Calculated properties

Crystal; Case; Theory; Remark; Shortest distance from Co to the nearest Co [Å]; Shortest distance from Co to the nearest Si [Å]; Shortest distance from Si to the nearest Si [Å]
amorphous CoSi2; melt-quenched; GGA-PBEsol; "not fully relaxed; a learned potential made the glass"; 2.35; 2.15; 2.31